AlCoTi(110) slab (Cmcm, #63), 10.9 Å film / DFT-LDA (remark: doubtful: it includes the strain energy of another functional's geometry) / surface energy 2.7 J/m2
AgBaCuSSe (C2/m, #12) / r2SCAN+SOC / volume 23 Å³/atom